Calculated properties

According to rev-vdW-DF2, an ordered monolayer of the carboxylic acid C12H25NO2 (R-COOH → RCOO* + ½ H2, R = 11-aminoundecyl) on uncoated RuAl(110) substrate (coverage 3.19 molecules nm⁻², 2 per surface cell) (remark: this kind of calculation missed its lab check; r2SCAN+rVV10's magnetism here may be an artefact; such tilts were far too large) has a mean tilt angle θ of the tails relative to the surface normal of 57 °. At the rev-vdW-DF2 level, an ordered monolayer of the sulfonic acid C4H10O3S (R-SO3H → RSO3* + H*, R = butyl, H* on a surface anion) on bare rutile TiO2(110) (5.23 molecules per nm², 2 per cell) (remark: this kind of calculation missed its lab check; sensitive to the slab's thickness; such tilts were far too large; not every molecule is bonded to the surface; protons moved, so the layer isn't quite the equation's product) shows a mean tilt angle θ of the tails relative to the surface normal of 22.5 °. According to rev-vdW-DF2, an ordered monolayer of the phosphonic acid C10H6F17O3P (R-PO(OH)2 → RPO3H* + H*, R = 1H,1H,2H,2H-perfluorodecyl, H* on a surface anion) on bare rutile SnO2(110) (3.11 molecules per nm², 2 per cell) (remark: this kind of calculation missed its lab check; sensitive to the slab's thickness; such tilts were far too large; a proton has passed between the heads, so the equation gives their average form) has a mean tilt angle θ of the tails relative to the surface normal of 32 °. At the rev-vdW-DF2 level, an ordered monolayer of the carboxylic acid C7HF5O2 (R-COOH → RCOO* + ½ H2, R = pentafluorophenyl) on bare NiAl(110) (3.46 molecules per nm², 2 per cell) (remark: this kind of calculation missed its lab check; such tilts were far too large) shows a mean tilt angle θ of the tails relative to the surface normal of 11 °. At the rev-vdW-DF2 level, an ordered monolayer of the thiol C11H24OS (R-SH → RS* + H*, R = 11-hydroxyundecyl, H* on a surface anion) on uncoated GaN(10-10) substrate (coverage 4.06 molecules nm⁻², 2 per surface cell) (remark: this kind of calculation missed its lab check; such tilts were far too large) shows a mean tilt angle θ of the tails relative to the surface normal of 46 °. At the rev-vdW-DF2 level, an ordered monolayer of the amine C10H6F17N (R-NH2 → RNH2*, R = 1H,1H,2H,2H-perfluorodecyl) on adsorbate-free Co(0001) surface (coverage 3.81 molecules nm⁻², 2 per surface cell) (remark: this kind of calculation missed its lab check; such tilts were far too large) shows a mean tilt angle θ of the tails relative to the surface normal of 28 °. At the rev-vdW-DF2 level, an ordered monolayer of the phosphonic acid C12H27O3P (R-PO(OH)2 → RPO3H* + H*, R = dodecyl, H* on a surface anion) on bare β-Ga2O3(010) (2.91 molecules per nm², 2 per cell) (remark: this kind of calculation missed its lab check; such tilts were far too large; protons moved, so the layer isn't quite the equation's product; includes a rearrangement of the surface) shows a mean tilt angle θ of the tails relative to the surface normal of 58.5 °. At the rev-vdW-DF2 level, an ordered monolayer of the thiol C4H10S (R-SH → RS* + ½ H2, R = butyl) on adsorbate-free Nb(110) surface (coverage 3.72 molecules nm⁻², 2 per surface cell) (remark: this kind of calculation missed its lab check; such tilts were far too large) shows a mean tilt angle θ of the tails relative to the surface normal of 48.5 °. According to rev-vdW-DF2, an ordered monolayer of the alcohol C10H5F17O (R-OH → RO* + H*, R = 1H,1H,2H,2H-perfluorodecyl, H* on a surface anion) on uncoated MgO(100) substrate (coverage 3.79 molecules nm⁻², 2 per surface cell) (remark: this kind of calculation missed its lab check; such tilts were far too large; protons moved, so the layer isn't quite the equation's product) has a mean tilt angle θ of the tails relative to the surface normal of 22.5 °. According to rev-vdW-DF2, an ordered monolayer of the alcohol C10H5F17O (R-OH → RO* + H*, R = 1H,1H,2H,2H-perfluorodecyl, H* on a surface anion) on bare hex-La2O3(0001) (coverage 3.74 molecules nm⁻², 2 per surface cell) (remark: this kind of calculation missed its lab check; such tilts were far too large; includes a rearrangement of the surface) has a mean tilt angle θ of the tails relative to the surface normal of 29 °. According to rev-vdW-DF2, an ordered monolayer of the thiol C6H6S (R-SH → RS* + ½ H2, R = phenyl) on uncoated W2N(001) in the tetragonal β-Mo2N structure type (coverage 3.64 molecules nm⁻², 2 per surface cell) (remark: this kind of calculation missed its lab check; such tilts were far too large; a ring has leant over, and binds through its carbons) has a mean tilt angle θ of the tails relative to the surface normal of 40.5 °. At the rev-vdW-DF2 level, an ordered monolayer of the phosphonic acid C7H9O3P (R-PO(OH)2 → RPO3H* + ½ H2, R = benzyl) on adsorbate-free Ir(111) surface (coverage 5.24 molecules nm⁻², 2 per surface cell) (remark: this kind of calculation missed its lab check; such tilts were far too large) shows a mean tilt angle θ of the tails relative to the surface normal of 24 °.